Simulation summary

Task: estimate the TPSS result for trigonal TiTaTe₄ (P3̄m1, trigonal).
Answer: average DOS within approximately ±0.4 eV of the Fermi level 0.548 states/eV per atom

Task: estimate the PBEsol result for a neutral Sr interstitial in PbSb2O6-type SrSb2O6 (P-31m) (27-atom cell).
Answer: maximum host-atom displacement 0.384 Å

Q: What does LDA give for N_C (site 2 of 3) in moissanite-6H (silicon carbide) (16.7% N)?
A: The computed HOMO-LUMO gap is 0.000 eV.

Q: What does PET-OMAD-S (machine-learned potential) give for monoclinic Ga₃AlAs₂PSb (Pm, monoclinic)?
A: The ΔE_f is -0.3 eV per atom.